Calculated properties

formula	space group	functional	result
Ti$_4$ZnC$_3$	P6$_3$/mmc	DFT-r2SCAN	formation energy from the elements -0.83 eV atom⁻¹
Ti$_3$Ni$_4$Zn	R-3m	DFT-r2SCAN	Ti 3d orbital occupancy per atom 3.0; Ti 3d-band center vs. E$_F$ (occupied states) -2.48 eV; Ni 3d orbital occupancy per atom 8.8; Ni 3d-band center vs. E$_F$ (occupied states) -2.48 eV; Zn 3d orbital occupancy per atom 9.9; Zn 3d-band center vs. E$_F$ (occupied states) -7.33 eV
CaHfAu4	P4/mmm	DFT-r2SCAN	Hf 5d orbital occupancy per atom 3.1; Hf 5d-band center vs. E$_F$ (occupied states) -3.27 eV; Au 5d orbital occupancy per atom 9.7; Au 5d-band center vs. E$_F$ (occupied states) -4.82 eV
BaAgTeBr	P4/nmm	r2SCAN+rVV10	distance to the convex hull 44 meV per atom; cohesive energy 3.83 eV atom⁻¹; theoretical density 6.23 g/cm^3; formation energy E$_f$ calculated with spin–orbit coupling (SOC) -1.482 eV atom⁻¹
Be$_3$Mn$_4$Si$_3$O$_{12}$Te	P-43n	r2SCAN+U	bandgap pressure coefficient α$_P$ 28.3 meV/GPa; calculated dE_g/d ln V -3.41 eV; calculated rate of change of the minimum vertical gap with the natural logarithm of volume -3.51 eV; d(log moment)/d(log volume) 0.07; inverse volume compressibility 121 GPa
NaAgGa2S4	I-4	DFT-r2SCAN	Ag 4d orbital occupancy per atom 9.9; occupied Ag 4d band center relative to the valence band maximum -2.53 eV; Ga 4s orbital occupancy per atom 0.9; occupied Ga 4s band center relative to the valence band maximum -7.67 eV; Ga 4p orbital occupancy per atom 1.7; S 3p orbital occupancy per atom 4.8
RaPa$_4$O$_{10}$	I4/mmm	DFT-HSE06	calculated E$_g$ 0.00 eV
CuGa$_5$	Cmmm	DFT-r2SCAN	interband part of Im ε(ω) at a photon energy of 0.5 eV 93; interband part of Im ε(ω) at a photon energy of 0.75 eV 82; interband part of Im ε(ω) at a photon energy of 1 eV 65; interband part of Im ε(ω) at a photon energy of 1.25 eV 54; interband part of Im ε(ω) at a photon energy of 1.5 eV 37; interband part of Im ε(ω) at a photon energy of 2 eV 26
Hf$_3$Ti$_2$In$_4$	C2/m	DFT-r2SCAN	Fermi-level density of states g(E$_F$) in the presence of SOC 0.50 per eV per atom
TiFeNi$_2$	P4/mmm	DFT-r2SCAN	partial DOS of Ti 3d states at E$_F$ per eV and Ti atom 0.31; partial DOS of Fe 3d states at E$_F$ per eV and Fe atom 0.44; partial DOS of Ni 3d states at E$_F$ per eV and Ni atom 0.34
SrCrF$_6$	R-3	r2SCAN+U	saturation magnetic polarisation J$_s$ 0.20 T
NaTlBe$_2$F$_6$	C2/c	DFT-r2SCAN	formation energy from the elements -3.10 eV atom⁻¹